Computed values

Al2Ga2P3As [Amm2], 1 + 1 superlattice
functional: AM05
average electron effective mass: 0.30 m_e